NbTiMoS6 (P3m1) by r2SCAN+rVV10 -> DOS within ~0.2 eV of E<sub>F</sub> 0.427 states/eV per atom
Ge<sub>2</sub>Ni<sub>2</sub>PdRh (P4mm), +1.5% uniaxial strain along [100] by r2SCAN meta-GGA -> DOS within ~0.2 eV of E<sub>F</sub> 0.386 states/eV per atom, strain energy E<sub>s</sub> 1.015 meV atom⁻¹, σ (uniaxial, tension positive) 1.592 GPa
AlCuSeTe (R3m) by WC -> DOS within ~0.2 eV of E<sub>F</sub> 0.217 states/eV per atom, mean Fermi speed 3.283 10⁵ m/s
Pd<sub>3</sub>S<sub>5</sub>Se (R3), +2% biaxial strain in the (0001) plane, other dimensions held by r2SCAN+D3(BJ) -> DOS within ~0.2 eV of E<sub>F</sub> 0.305 states/eV per atom, strain energy E<sub>s</sub> 9.989 meV atom⁻¹, mean in-plane stress σ<sub>∥</sub> (positive = tensile) 4.433 GPa
CoMoTiW (Imm2), +1% uniaxial strain along [010] by r2SCAN meta-GGA -> DOS within ~0.2 eV of E<sub>F</sub> 0.717 states/eV per atom, mean Fermi speed 4.170 10⁵ m/s, spin polarization near the Fermi level 22.58 %, highest spin moment of any atom 1.519 Bohr magnetons
Y₄LuP₅ (I4/m) by HSE06 hybrid DFT -> DOS within ~0.2 eV of E<sub>F</sub> 0.049 states/eV per atom
PtMo2Se4Te2 (P-6m2) by DFT-LDA -> DOS within ~0.2 eV of E<sub>F</sub> 0.253 states/eV per atom
Al<sub>2</sub>Ru<sub>7</sub> (P-3m1) by r2SCAN meta-GGA -> DOS within ~0.2 eV of E<sub>F</sub> 0.777 states/eV per atom, spin polarization near the Fermi level 1.45 %, highest spin moment of any atom 1.770 Bohr magnetons
GaRhZr (P-6m2) by HSE06 hybrid DFT -> DOS within ~0.2 eV of E<sub>F</sub> 0.449 states/eV per atom, mean Fermi speed 5.382 10⁵ m/s, relative total energy (P-62m phase taken as zero) 121.2 meV atom⁻¹
Fe2CoGe (F-43m) by DFT (PBEsol) -> DOS within ~0.2 eV of E<sub>F</sub> 0.479 states/eV per atom, mean Fermi speed 3.780 10⁵ m/s, spin polarization near the Fermi level 28.84 %, isotropic shear modulus μ (Hill approximation) 86.91 GPa, E<sub>Hill</sub> 231.1 GPa, single-crystal elastic constant C11 284.8 GPa
MoTiTe4 (P2/m) by vdW-DF-cx -> DOS within ~0.2 eV of E<sub>F</sub> 0.748 states/eV per atom
Re<sub>2</sub>S<sub>4</sub>Se<sub>2</sub>Ti (P3m1), at 1 GPa by optB88-vdW -> DOS within ~0.2 eV of E<sub>F</sub> 0.615 states/eV per atom
As<sub>3</sub>Ga<sub>5</sub>NP (R3m) by HSE06 hybrid DFT -> DOS within ~0.2 eV of E<sub>F</sub> 0.029 states/eV per atom
Fe<sub>6</sub>NSc<sub>2</sub> (P4/mmm) by DFT (PBEsol) -> DOS within ~0.2 eV of E<sub>F</sub> 0.765 states/eV per atom, spin polarization near the Fermi level -37.09 %, highest spin moment of any atom 2.004 Bohr magnetons, magneto-crystalline anisotropy energy per atom (positive values indicate an easy axis) 0.000 meV atom⁻¹, magneto-crystalline anisotropy energy (MAE) per volume (positive values favour an easy axis) -0.002 MJ/m³, orbital magnetic moment μ<sub>L</sub> of the most magnetic species 0.048 Bohr magnetons
A15 PdV<sub>3</sub> (Pm-3n) by r2SCAN meta-GGA (remark: doubtful) -> DOS within ~0.2 eV of E<sub>F</sub> 1.522 states/eV per atom
GePtSiTi (P4mm) by MVS -> DOS within ~0.2 eV of E<sub>F</sub> 0.685 states/eV per atom, mean Fermi speed 4.069 10⁵ m/s
BIr (P-6m2) by PBEsol+SOC -> DOS within ~0.2 eV of E<sub>F</sub> 0.392 states/eV per atom
α-Cr, +6.75% shear strain between [001] and [110] by r2SCAN meta-GGA -> DOS within ~0.2 eV of E<sub>F</sub> 0.631 states/eV per atom, mean Fermi speed 5.596 10⁵ m/s
Co<sub>3</sub>Fe<sub>3</sub>Pt<sub>2</sub> (Fmmm), -1.5% biaxial strain in the (010) plane by DFT (PBEsol) -> DOS within ~0.2 eV of E<sub>F</sub> 1.017 states/eV per atom, spin polarization near the Fermi level -41.19 %, highest spin moment of any atom 2.702 Bohr magnetons, strain energy E<sub>s</sub> 5.140 meV atom⁻¹, mean in-plane stress σ<sub>∥</sub> (positive = tensile) -4.591 GPa
Cd<sub>2</sub>S<sub>2</sub>SeSn (I4mm), +0.75% biaxial strain in the (110) plane by SCAN+rVV10 -> DOS within ~0.2 eV of E<sub>F</sub> 0.120 states/eV per atom
Co<sub>3</sub>Cr (Pm-3m) by DFT (PBEsol) -> DOS within ~0.2 eV of E<sub>F</sub> 1.457 states/eV per atom, mean Fermi speed 2.060 10⁵ m/s, isotropic shear modulus μ (Hill approximation) 173.3 GPa, E<sub>Hill</sub> 434.5 GPa, single-crystal elastic constant C11 459.2 GPa, single-crystal elastic constant C12 211.6 GPa
2H-NbSe<sub>2</sub> (P6<sub>3</sub>/mmc) by rVV10 -> DOS within ~0.2 eV of E<sub>F</sub> 1.011 states/eV per atom
Ni<sub>2</sub>Te<sub>6</sub>V (C2/m), at 6 GPa by vdW-DF2 -> DOS within ~0.2 eV of E<sub>F</sub> 0.659 states/eV per atom, spin polarization near the Fermi level 22.15 %, highest spin moment of any atom 1.813 Bohr magnetons
FeNbNi<sub>2</sub> (P4/mmm) by DFT (PBEsol) -> DOS within ~0.2 eV of E<sub>F</sub> 1.002 states/eV per atom, mean Fermi speed 2.540 10⁵ m/s, spin polarization near the Fermi level -49.47 %, highest spin moment of any atom 2.224 Bohr magnetons, magneto-crystalline anisotropy energy per atom (positive values indicate an easy axis) -0.083 meV atom⁻¹, magneto-crystalline anisotropy energy (MAE) per volume (positive values favour an easy axis) -1.062 MJ/m³